First-principles data

[r2SCAN+rVV10//rev-vdW-DF2] reaction H2* → 2 H* on Si-terminated MnP-type RhSi(011) (axes b < a < c) precovered with 8.8 Cl per nm², A = 1.58 nm² (remark: the same calculation in rev-vdW-DF2 missed its lab check on clean surfaces' barriers; it binds differently on the clean surface): transition-state energy relative to that on the clean surface, both referenced to the gas phase = -0.30 eV
[rev-vdW-DF2] reaction TiI4* → TiI3* + I* on Al-terminated γ-TiAl(110) precovered with 17.5 Al per nm², A = 1.37 nm² (remark: this method missed its lab check on clean surfaces' barriers; it binds differently on the clean surface; DFT didn't follow the whole path; the clean surface's value is doubtful): transition-state energy relative to that on the clean surface, both referenced to the gas phase = -1.18 eV